First-principles data

| crystal | space group | system | theory | surface energy [J/m2] |
|---|---|---|---|---|
| MgS2Zn | Pna21 | (120) facet | r²SCAN+rVV10 | 0.67 |
| B6Li | Pm-3m | (211) facet | r2SCAN | 1.45 |